Relaxed structures from a DFT study of an O vacancy near the interface of orthorhombic HfO2(100) on amorphous SiO2

They can include metastable forms and reference structures, such as a clean host or a free molecule. Learned potentials proposed many of the starting structures, and made any amorphous part.

A periodic cell (Hf50O173Si37, charge -1, net moment 1 μB), relaxed in HSE06:
260
Lattice="11.2608 0 0 0.0512 11.2991 0 0 0 25.829" pbc="T T T"
O 9.643 7.958 0.019
O 11.165 10.201 0.036
O 6.707 1.064 0.145
O 2.879 5.997 0.161
O 4.942 7.62 0.227
O 9.268 1.9 0.3
O 0.347 6.76 0.326
O 7.238 8.834 0.267
O 4.87 4.145 0.41
O 2.442 10.906 0.391
Hf 2.382 1.825 0.959
Hf 9.071 4.108 0.965
Hf 1.094 4.959 0.99
Hf 3.543 9.285 1.106
Hf 11.241 8.56 1.205
Hf 4.616 5.856 1.311
Hf 6.799 10.674 1.268
Hf 10.413 0.596 1.441
Hf 5.867 2.79 1.354
Hf 8.185 7.365 1.413
O 8.75 10.697 1.743
O 4.209 1.605 1.79
O 10.858 3.69 1.853
O 6.552 6.176 1.886
O 1.848 8.415 1.891
O 0.93 1.078 2.446
O 7.654 3.312 2.416
O 1.998 3.374 2.436
O 5.301 10.043 2.402
O 3.167 5.547 2.64
O 8.843 5.575 2.583
O 4.139 7.856 2.647
O 9.874 7.887 2.562
O 6.449 1.009 2.707
O 10.983 10.178 2.669
O 0.696 6.103 2.946
O 5.27 4.013 3.013
O 7.465 8.632 2.979
O 3.01 10.675 3.021
O 9.755 1.611 3.115
Hf 4.585 0.514 3.61
Hf 0.242 2.829 3.623
Hf 2.4 7.282 3.619
Hf 7.031 5.08 3.666
Hf 9.229 9.637 3.715
Hf 7.901 1.796 4.013
Hf 3.401 4.049 4.014
Hf 10.242 6.242 4.044
Hf 5.623 8.543 3.968
Hf 1.254 10.826 3.981
O 3.469 1.963 4.466
O 10.276 4.186 4.535
O 5.796 6.489 4.478
O 1.252 8.743 4.494
O 8.046 11.043 4.502
O 0.5 1.273 5.009
O 7.256 3.53 5.036
O 9.513 8.051 5.046
O 5.026 10.306 5.013
O 2.734 5.797 5.106
O 1.657 3.534 5.212
O 8.425 5.777 5.23
O 3.92 8.043 5.242
O 10.669 10.305 5.224
O 6.115 1.281 5.264
O 4.64 4.256 5.702
O 0.178 6.499 5.71
O 6.897 8.77 5.674
O 2.432 11.046 5.721
O 9.082 1.976 5.786
Hf 2.248 1.797 6.287
Hf 4.543 6.321 6.273
Hf 0.07 8.574 6.255
Hf 6.793 10.844 6.253
Hf 9.056 4.008 6.363
Hf 10.281 0.575 6.586
Hf 5.784 2.852 6.632
Hf 8.069 7.387 6.6
Hf 3.618 9.64 6.609
Hf 1.361 5.11 6.671
O 6.382 6.202 7.113
O 1.918 8.508 7.111
O 8.623 10.711 7.085
O 4.082 1.727 7.175
O 10.913 3.982 7.156
O 0.742 1.159 7.58
O 9.847 7.925 7.617
O 5.376 10.2 7.638
O 7.507 3.425 7.663
O 3.137 5.641 7.68
O 4.256 7.948 7.846
O 11.027 10.131 7.765
O 6.504 1.133 7.879
O 1.944 3.368 7.923
O 8.735 5.643 7.851
O 0.762 6.288 8.317
O 7.492 8.533 8.329
O 5.196 3.933 8.408
O 3.048 10.802 8.35
Hf 9.195 9.756 8.841
Hf 4.744 0.649 8.927
Hf 11.268 2.854 8.91
Hf 6.89 5.174 8.894
Hf 2.49 7.412 8.861
Hf 1.202 10.817 9.122
Hf 7.999 1.904 9.223
Hf 10.17 6.447 9.174
Hf 3.368 4.008 9.338
Hf 5.686 8.675 9.28
O 1.224 8.763 9.64
O 5.676 6.585 9.673
O 10.431 4.46 9.896
O 8.16 11.186 9.904
O 3.525 1.942 9.965
O 0.623 1.251 10.096
O 2.711 5.826 10.228
O 9.554 8.18 10.213
O 5.123 10.444 10.229
O 10.673 10.358 10.323
O 7.298 3.7 10.387
O 8.39 5.966 10.367
O 3.872 8.177 10.523
O 6.164 1.475 10.558
O 1.675 3.533 10.689
O 9.252 2.227 10.952
O 4.65 4.309 11.018
O 11.289 6.62 11.003
O 6.954 8.928 10.966
O 2.239 10.831 11.09
Hf 9.026 4.276 11.422
Hf 4.443 6.386 11.414
Hf 0.144 8.67 11.413
Hf 2.173 1.581 11.484
Hf 10.007 0.452 11.623
Hf 6.724 10.965 11.604
Hf 1.202 5.26 11.81
Hf 8.209 7.55 11.81
Hf 5.905 3.051 12.033
O 6.371 6.337 12.125
O 1.826 8.261 12.297
Hf 3.352 9.509 12.257
O 10.8 3.98 12.52
O 8.457 11.161 12.519
O 0.296 1.494 12.611
O 2.985 5.798 12.781
O 3.465 0.994 12.927
O 8.777 5.79 12.934
O 9.872 8.185 12.858
O 10.961 10.316 12.905
O 5.185 10.363 13.039
O 6.08 1.278 13.069
O 7.488 3.774 13.167
O 4.615 7.698 13.15
O 1.892 3.277 13.277
Si 0.287 2.882 13.414
O 4.54 3.411 13.539
Si 6.098 7.187 13.542
O 7.289 8.224 13.538
Si 4.793 0.518 13.728
O 0.798 5.837 13.752
Si 10.322 9.279 13.985
Si 7.823 5.124 14.083
O 2.752 9.863 14.156
Si 2.28 6.116 14.274
Si 3.179 3.513 14.351
O 6.484 5.957 14.575
O 0.331 8.739 14.809
O 10.989 2.677 14.868
O 2.916 4.895 15.136
Si 1.913 8.92 15.134
O 9.196 9.611 15.104
O 2.546 7.427 15.152
O 4.778 0.688 15.36
O 8.707 4.974 15.431
O 2.865 2.359 15.454
O 0.391 0.297 15.971
Si 11.03 1.76 16.189
Si 4.11 1.83 16.323
O 9.499 7.348 16.406
O 5.048 3.16 16.496
O 9.483 1.551 16.607
Si 9.21 8.937 16.588
Si 9.392 5.763 16.674
O 1.839 9.512 16.666
O 10.783 5.013 17.036
Si 0.603 10.444 17.121
O 0.55 2.625 17.308
O 7.477 3.094 17.277
O 7.788 9.143 17.4
O 10.453 9.649 17.37
Si 6.017 3.6 17.704
O 3.693 1.394 17.837
Si 8.659 2.179 17.837
Si 11.047 3.811 18.099
O 6.067 5.173 18.109
O 8.6 5.574 18.056
O 0.94 11.261 18.484
O 8.002 0.981 18.682
O 9.693 3.106 18.681
Si 7.071 8.906 18.86
O 5.545 2.777 19.01
Si 7.316 5.81 18.963
O 5.457 9.049 19.155
Si 4.251 1.862 19.301
O 0.666 4.317 19.326
O 7.301 7.376 19.27
O 1.275 6.883 19.675
O 7.786 9.936 19.881
Si 0.34 10.919 19.942
Si 8.425 0.088 19.952
O 10.053 11.259 19.992
O 4.719 0.559 20.108
O 0.532 9.341 20.078
O 3.289 2.664 20.349
O 7.446 5.058 20.38
Si 1.162 5.421 20.36
O 3.076 8.711 20.387
Si 1.543 8.213 20.56
Si 4.683 8.78 20.578
O 2.631 5.088 20.903
O 0.981 0.444 21.126
O 5.074 4.342 21.205
O 8 0.872 21.272
O 5.187 7.437 21.328
Si 3.56 3.891 21.41
Si 4.684 0.192 21.687
Si 6.58 4.616 21.665
O 0.187 5.505 21.652
O 5.056 9.921 21.668
O 1.071 7.917 22.083
O 7.237 3.262 22.225
O 3.258 0.452 22.333
Si 7.243 1.67 22.413
Si 1.687 0.661 22.548
O 5.747 1.076 22.518
O 6.504 5.773 22.798
Si 0.457 6.601 22.823
Si 5.462 7.016 22.872
O 3.351 3.649 23.002
O 1.375 2.131 23.144
O 4.089 6.671 23.628
O 10.36 6.742 23.674
O 6.162 8.213 23.73
O 1.248 10.874 23.653
O 8.084 1.411 23.771
O 1.625 6.201 23.841
Si 2.496 2.839 24.125
Si 2.832 6.94 24.652
O 3.296 1.724 24.947
O 2.67 8.466 25.145
Si 5.862 8.661 25.238
Si 1.144 11.05 25.241
Si 7.9 1.914 25.269
Si 10.149 6.417 25.267
O 1.866 3.563 25.489
O 10.638 4.778 25.525
O 7.41 3.41 25.618
O 5.192 10.083 25.624
O 0.575 1.213 25.754
O 8.6 5.873 25.808

A periodic cell (Hf50O173Si37, charge -2), relaxed in HSE06:
260
Lattice="11.2608 0 0 0.0512 11.2991 0 0 0 25.829" pbc="T T T"
O 9.643 7.945 0.026
O 11.165 10.181 0.035
O 6.702 1.053 0.142
O 2.888 5.985 0.153
O 4.948 7.6 0.231
O 9.267 1.895 0.308
O 0.358 6.759 0.324
O 7.24 8.827 0.267
O 4.873 4.144 0.392
O 2.439 10.895 0.395
Hf 2.365 1.815 0.972
Hf 9.068 4.106 0.977
Hf 1.105 4.966 1.027
Hf 3.54 9.277 1.121
Hf 11.231 8.548 1.222
Hf 4.613 5.838 1.329
Hf 6.791 10.665 1.278
Hf 5.854 2.789 1.353
Hf 8.177 7.353 1.422
Hf 10.404 0.584 1.452
O 8.744 10.69 1.737
O 4.195 1.607 1.791
O 10.853 3.69 1.864
O 6.55 6.168 1.89
O 1.844 8.405 1.885
O 7.636 3.305 2.413
O 1.984 3.355 2.437
O 5.284 10.031 2.402
O 0.919 1.066 2.452
O 3.11 5.534 2.61
O 8.836 5.56 2.586
O 9.858 7.875 2.57
O 6.432 1.002 2.695
O 4.128 7.833 2.651
O 10.972 10.169 2.671
O 0.669 6.098 2.948
O 5.24 4.038 2.988
O 7.45 8.629 2.973
O 2.998 10.668 3.025
O 9.74 1.603 3.113
Hf 4.573 0.515 3.62
Hf 0.22 2.824 3.64
Hf 2.383 7.273 3.63
Hf 7.029 5.073 3.686
Hf 9.22 9.62 3.725
Hf 7.881 1.79 4.013
Hf 3.373 4.047 4.011
Hf 5.611 8.532 3.975
Hf 1.244 10.821 3.996
Hf 10.219 6.214 4.078
O 3.46 1.969 4.467
O 5.777 6.481 4.473
O 1.241 8.736 4.487
O 8.022 11.027 4.482
O 10.257 4.164 4.56
O 0.478 1.268 5.021
O 7.222 3.509 5.023
O 5.008 10.297 5.013
O 2.722 5.792 5.097
O 9.498 8.037 5.051
O 6.088 1.264 5.232
O 1.63 3.535 5.195
O 8.399 5.767 5.236
O 3.904 8.041 5.242
O 10.66 10.285 5.217
O 4.612 4.262 5.689
O 0.174 6.485 5.711
O 6.877 8.753 5.672
O 2.406 11.044 5.729
O 9.043 1.938 5.785
Hf 6.774 10.835 6.244
Hf 2.215 1.819 6.316
Hf 4.526 6.325 6.278
Hf 0.063 8.556 6.263
Hf 9.048 3.942 6.45
Hf 10.26 0.544 6.589
Hf 5.728 2.84 6.604
Hf 8.056 7.369 6.61
Hf 3.601 9.647 6.617
Hf 1.359 5.088 6.702
O 8.612 10.669 7.046
O 6.36 6.195 7.119
O 1.916 8.503 7.099
O 4.072 1.677 7.152
O 10.922 3.967 7.195
O 0.696 1.188 7.6
O 7.407 3.433 7.631
O 9.835 7.917 7.612
O 5.368 10.195 7.641
O 3.125 5.673 7.676
O 6.494 1.12 7.827
O 11.035 10.116 7.753
O 2.022 3.366 7.86
O 8.716 5.637 7.868
O 4.251 7.96 7.854
O 0.756 6.318 8.304
O 7.481 8.523 8.329
O 3.03 10.803 8.35
O 5.154 3.922 8.403
Hf 9.177 9.778 8.834
Hf 4.745 0.644 8.92
Hf 10.945 2.749 8.916
Hf 6.855 5.151 8.894
Hf 2.486 7.423 8.863
Hf 8.012 1.902 9.118
Hf 1.183 10.85 9.122
Hf 10.174 6.462 9.174
Hf 3.326 3.99 9.341
Hf 5.687 8.678 9.286
O 1.231 8.788 9.637
O 5.676 6.591 9.672
O 8.053 11.157 9.824
O 3.519 1.923 9.946
O 10.56 4.523 9.965
O 0.626 1.265 10.139
O 2.702 5.836 10.219
O 9.545 8.191 10.207
O 5.097 10.441 10.238
O 10.659 10.359 10.316
O 7.319 3.668 10.392
O 8.395 5.959 10.355
O 6.134 1.483 10.543
O 3.873 8.176 10.537
O 9.422 2.27 10.738
O 1.804 3.545 10.804
O 4.685 4.322 11.007
O 0.041 6.671 11.001
O 6.954 8.936 10.98
O 2.236 10.833 11.094
Hf 9.051 4.282 11.367
Hf 4.442 6.376 11.413
Hf 0.156 8.691 11.406
Hf 2.193 1.601 11.491
Hf 10.1 0.512 11.58
Hf 6.736 10.993 11.57
Hf 1.176 5.256 11.791
Hf 8.215 7.552 11.798
Hf 5.916 3.054 12.016
O 6.385 6.336 12.114
Hf 3.366 9.527 12.231
O 1.828 8.296 12.316
O 8.432 0.03 12.428
O 10.789 3.967 12.54
O 0.326 1.507 12.652
O 2.966 5.805 12.763
O 3.476 0.999 12.937
O 8.799 5.79 12.908
O 9.871 8.208 12.855
O 10.948 10.346 12.898
O 5.201 10.365 13.034
O 6.087 1.286 13.066
O 7.521 3.759 13.151
O 4.626 7.673 13.165
O 1.887 3.292 13.342
Si 0.295 2.898 13.448
O 4.547 3.425 13.538
Si 6.114 7.173 13.537
O 7.305 8.212 13.544
Si 4.808 0.516 13.722
O 0.789 5.84 13.751
Si 10.326 9.304 13.973
Si 7.854 5.113 14.054
O 2.778 9.882 14.155
Si 2.275 6.126 14.256
Si 3.194 3.535 14.363
O 6.514 5.936 14.561
O 0.335 8.78 14.808
O 10.965 2.685 14.893
O 2.938 4.927 15.136
O 2.534 7.439 15.139
Si 1.925 8.939 15.113
O 9.199 9.63 15.1
O 4.796 0.69 15.36
O 8.738 4.974 15.412
O 2.889 2.385 15.478
O 0.403 0.306 15.976
Si 11.035 1.762 16.203
Si 4.136 1.833 16.321
O 9.511 7.356 16.396
O 5.081 3.158 16.497
O 9.496 1.537 16.648
Si 9.222 8.945 16.577
Si 9.405 5.769 16.655
O 1.854 9.518 16.659
O 10.795 5.024 17.042
Si 0.618 10.444 17.115
O 0.559 2.629 17.322
O 7.501 3.109 17.295
O 7.801 9.147 17.397
O 10.464 9.652 17.367
Si 6.035 3.608 17.708
O 3.72 1.398 17.84
Si 8.674 2.19 17.863
O 8.604 5.587 18.037
Si 11.061 3.823 18.104
O 6.074 5.183 18.107
O 0.956 11.256 18.484
O 8.002 1.005 18.716
O 9.709 3.124 18.699
Si 7.085 8.91 18.857
O 5.559 2.792 19.018
Si 7.327 5.816 18.953
O 5.471 9.055 19.16
Si 4.268 1.87 19.304
O 0.688 4.331 19.326
O 7.314 7.381 19.271
O 1.304 6.891 19.683
O 7.805 9.936 19.878
Si 0.354 10.922 19.941
Si 8.438 0.09 19.965
O 10.068 11.267 19.988
O 4.735 0.567 20.113
O 0.542 9.343 20.082
O 3.302 2.667 20.354
O 7.455 5.059 20.368
Si 1.181 5.428 20.366
O 3.089 8.726 20.403
Si 1.557 8.221 20.573
Si 4.699 8.789 20.586
O 2.646 5.087 20.916
O 0.993 0.444 21.129
O 5.086 4.338 21.22
O 8.015 0.849 21.298
O 5.201 7.442 21.33
Si 3.571 3.888 21.425
O 0.195 5.514 21.649
Si 4.695 0.2 21.692
Si 6.596 4.616 21.66
O 5.08 9.931 21.671
O 1.073 7.924 22.089
O 7.263 3.261 22.209
O 3.265 0.447 22.333
Si 7.256 1.671 22.423
O 5.753 1.093 22.52
Si 1.694 0.66 22.557
O 6.526 5.776 22.788
Si 0.464 6.603 22.831
Si 5.474 7.012 22.875
O 3.355 3.641 23.013
O 1.379 2.131 23.144
O 4.101 6.655 23.62
O 10.367 6.734 23.68
O 6.164 8.21 23.735
O 1.252 10.871 23.656
O 8.09 1.415 23.78
O 1.641 6.198 23.831
Si 2.494 2.837 24.142
Si 2.847 6.931 24.653
O 3.288 1.712 24.952
O 2.69 8.459 25.135
Si 5.861 8.648 25.248
Si 1.141 11.036 25.249
Si 7.898 1.909 25.282
Si 10.155 6.407 25.278
O 1.863 3.557 25.502
O 10.642 4.775 25.541
O 7.406 3.405 25.619
O 5.189 10.07 25.629
O 0.567 1.199 25.756
O 8.599 5.865 25.808
